First-principles data

compound	space group	theory	remark	energy of mixing from TiS2 and VS2 in the P42/mnm structure [meV/atom]
Ti3VS8	Immm	HSE	doubtful: it includes the strain energy of another functional's geometry	-25.18
S₈TiV₃	Immm, No. 71	r²SCAN	doubtful: the cell and its end members may not have kept one structure	11.38
S₄TiV	I4₁md, No. 109	r²SCAN	doubtful: the cell and its end members may not have kept one structure	20.12